| formula | space group | case | method | remark | result |
|---|---|---|---|---|---|
| RbTlClBr | P4/mmm | neutral Cl-on-Br antisite, 32-atom cell | HSE06 | - | computed largest energy gap near the Fermi level 3.723 eV; computed energy separation between the highest filled and lowest empty states 3.723 eV |
| beta-TaNO | P21/c | (100) surface, 14.7 Å film | HSE06 | - | conduction band minimum below the vacuum level 4.87 eV |
| hexagonal Ga$_3$RhSi$_2$Y$_3$ | P$\bar{6}$2m | (10$\bar{1}$0) surface, slab thickness = 11.8 Å | r2SCAN | - | work function Φ 3.08 eV |
| tetragonal Co$_2$CrFe | I$\bar{4}$m2 | - | PBEsol | doubtful | N(E) within ~0.2 eV of E$_F$ 1.120 states/eV per atom; average Fermi velocity 2.561 10⁵ m/s; degree of spin polarisation around E$_F$ -24.73 %; Hill shear modulus 137.2 GPa; Young's modulus (Voigt–Reuss–Hill average) 336.9 GPa; stiffness matrix element C11 333.3 GPa |
| tetragonal FePt$_3$ | P4/mmm | substitutional Ti on the Pt site (Ti$_\text{Pt}$) (site 2 of 2), 1 of 24 replaced | PBEsol | - | N(E) within ~0.4 eV of E$_F$ 0.880 states/eV per atom; degree of spin polarisation around E$_F$ 0.94 %; net spin magnetic moment per cell 0.600 Bohr magnetons; largest local magnetic moment (spin contribution) 3.262 Bohr magnetons |
| tetragonal As$_4$Cd$_2$SiSn | I$\bar{4}$ | (100) surface, slab thickness = 9.0 Å | HSE06 | - | conduction band minimum below the vacuum level 3.97 eV |
| monoclinic Ga$_2$N$_4$ScY | P2/m | neutral Y vacancy (V$_\text{Y}$), 32-atom supercell, referenced to the pure elements | HSE06 | doubtful: it includes the strain energy of another functional's geometry | formation enthalpy 8.97 eV |
| monoclinic Ag$_2$Au$_3$Mg$_2$Pd$_5$ | C2/m | - | PBEsol | - | computed energy gap 0.00 eV |